First-principles data

BaNi2Si (space group R-3m) was studied in r2SCAN+rVV10, where its enthalpy of formation equals -0.44 eV per atom.